Calculated properties

Hf₂Ge (#140), neutral Hf monovacancy, 24-atom cell by GGA-PBEsol -> DOS near E_F (about ±0.4 eV) 0.655 states/eV per atom
Al₂Na₂SiGe (#99), Zr replacing Na (next to 4 Al, 4 Ge, 4 Na and 1 Si), 1 in 8 by LDA -> DOS near E_F (about ±0.4 eV) 0.309 states/eV per atom
ZrTi2N3 (P-3m1), neutral N vacancy (next to 3 Ti and 3 Zr), 24-atom cell by GGA-PBEsol -> DOS near E_F (about ±0.4 eV) 0.407 states/eV per atom
ThCr2Si2-type BaRh2As2 (I4/mmm) by LAK -> DOS near E_F (about ±0.4 eV) 0.657 states/eV per atom